DFT results

compound  system  method  remark  quadrupole coupling C_Q of ⁷¹Ga [MHz]
amorphous phase of InGaZnO4 (270 K/ps quench)  Ga atom (bonded to 5 O at 1.92 to 2.04 Å), sample 7, generated by quenching, no defect introduced  HSE06 on r²SCAN geometries  such values missed their lab check; a learned potential made the glass  16.5